{"compound": "LiAlPBr", "space_group": "R3m, No. 160", "method": "DFT-LDA", "formation energy [eV/atom]": -0.3}
{"compound": "MgZn2S3", "space_group": "P3m1, No. 156", "method": "WC", "mean electron effective mass [m_e]": 0.18}